crystal  space group  case  theory  remark  result
Mg2PbMnO6  R3, #146  -  PBEsol+U  -  largest local spin magnetic moment μ_spin 3.081 μ_B
Rb2Cu2Mn2TeS3  C2, #5  -  r2SCAN  not the ground state  largest local spin magnetic moment μ_spin 4.278 μ_B; mixing enthalpy with respect to I-4m2 RbCuMnTe2 and I-4m2 RbCuMnS2 20.16 meV per atom
K2RuBr6(0 0 1) surface  C2/m, #12  11.8 Å thick layer  HSE06  -  largest local spin magnetic moment μ_spin 1.597 μ_B
NiPt  -  slab cut parallel to the (001) plane, about 8 Å thick, with ruthenium in place of the outermost nickel  LDA  -  largest local spin magnetic moment μ_spin 0.000 μ_B
RbMgMnCl6(1 0 0) surface  C2, #5  9.8 Å thick layer  HSE06  -  largest local spin magnetic moment μ_spin 3.846 μ_B
Fr2MgH4  I4/mmm  neutral H interstitial, 35-atom cell  TASK  doubtful: differences from other cells or methods may come from unequal k-meshes, smearings or other settings  largest local spin magnetic moment μ_spin 0.382 μ_B
ScZn3InO6  R3m  neutral Zn vacancy (site 3 of 3), 33-atom cell  r2SCAN  -  largest local spin magnetic moment μ_spin 0.223 μ_B
MnAt2  C2/m, #12  -  rVV10  -  largest local spin magnetic moment μ_spin 4.484 μ_B
Hf2WTiO8  Pm, #6  chlorine substitutional on oxygen (site 6 of 8), 1 in every 16 substituted  PBEsol  -  largest local spin magnetic moment μ_spin 0.923 μ_B
3R-silver indium oxide  -  bismuth substitutional on silver, 1 in every 7 substituted  r²SCAN+D3(BJ)-ATM  doubtful: differences from other cells or methods may come from unequal k-meshes, smearings or other settings  largest local spin magnetic moment μ_spin 0.274 μ_B
In2CrAlO6  R3  -  DD-RSH-CAM  -  largest local spin magnetic moment μ_spin 2.658 μ_B
Mg2MnGaN4  Pmn2_1, #31  -  HSE06  -  largest local spin magnetic moment μ_spin 1.863 μ_B
YUO4  I4_1/amd, #141  -  HSE06  -  largest local spin magnetic moment μ_spin 0.880 μ_B
K2TeS3  P21/c  Nb substituting for Te, 1 in 4  GAM  -  largest local spin magnetic moment μ_spin 0.267 μ_B
M-type gadolinium tantalate  -  -  N12  -  largest local spin magnetic moment μ_spin 6.752 μ_B
CrGe2F6  P-1  sheet, 1 layer  HISS  -  largest local spin magnetic moment μ_spin 3.365 μ_B